the gas-phase dissociation BMe(AsH3)⁻ → B(AsH3)⁻ (as loosely held pieces) + CH3 was studied in ωB97M-V//ωB97X-D3(BJ) (remark: not checked against measurements; the ion is at best metastable), where its ΔE of dissociation at 0 K equals 3.03 eV.

the gas-phase dissociation TiCpBr⁻ → TiCp⁻ + Br was studied in ωB97M-V//ωB97X-D3(BJ) (remark: not checked against measurements; a ground state's spin is unsure), where its ΔE of dissociation at 0 K equals 4.85 eV.

Within ωB97M-V//ωB97X-D3(BJ), the reaction CH2FBr⁺(g) → CHFBr(g) + H⁺(g) (remark: not checked against measurements) is found to have a ΔE of dissociation at 0 K of 6.97 eV.

the gas-phase dissociation InBr3(NCMe)⁻ (in loosely held pieces) → InBr2(NCMe) + Br⁻ (NCMe: acetonitrile) was studied in ωB97M-V//ωB97X-D3(BJ) (remark: not checked against measurements), where its ΔE of dissociation at 0 K equals 2.19 eV.

the splitting of a free, rearranged FeOBr2⁺ ion into neutral FeBr2 and a singly charged oxygen cation was studied in ωB97M-V//ωB97X-D3(BJ) (remark: not checked against measurements; unsure, as CCSD(T) disagrees; the double hybrid and the other functionals disagree), where its ΔE of dissociation at 0 K equals 6.28 eV.

the gas-phase dissociation nPrSH⁻ (in loosely held pieces) → C2H5 + CH2SH⁻ (parent molecule: 1-propanethiol) was studied in ωB97M-V//ωB97X-D3(BJ) (remark: not checked against measurements; the ion is at best metastable), where its ΔE of dissociation at 0 K equals 2.27 eV.

Within ωB97M-V//ωB97X-D3(BJ), the gas-phase dissociation SnCl3(dmae)⁻ → SnCl3⁻ + dmae (dmae: 2-dimethylaminoethoxo) (remark: not checked against measurements) is found to have a ΔE of dissociation at 0 K of 1.42 eV.

Within ωB97M-V//ωB97X-D3(BJ), loss of neutral CO from MoCl(CO)5⁻ to form MoCl(CO)4⁻ in the gas phase (remark: not checked against measurements) is found to have a ΔE of dissociation at 0 K of 1.01 eV.

the gas-phase dissociation Al(CH2tBu)Cl2⁻ → Al(CH2tBu)Cl + Cl⁻ was studied in ωB97M-V//ωB97X-D3(BJ) (remark: not checked against measurements), where its ΔE of dissociation at 0 K equals 2.31 eV.

Within ωB97M-V//ωB97X-D3(BJ), the gas-phase dissociation InMe(OH2)⁻ (in loosely held pieces) → In(OH2)⁻ (as loosely held pieces) + CH3 (remark: not checked against measurements) is found to have a ΔE of dissociation at 0 K of 2.08 eV.

the gas-phase dissociation AcOMe⁻ (in loosely held pieces) → CH3CO + OCH3⁻ (parent molecule: methyl acetate) was studied in ωB97M-V//ωB97X-D3(BJ) (remark: not checked against measurements; the ion is at best metastable), where its ΔE of dissociation at 0 K equals 2.38 eV.

Within ωB97M-V//ωB97X-D3(BJ), the gas-phase dissociation MoCpBr2⁺ → MoCpBr⁺ + Br (remark: not checked against measurements) is found to have a ΔE of dissociation at 0 K of 2.55 eV.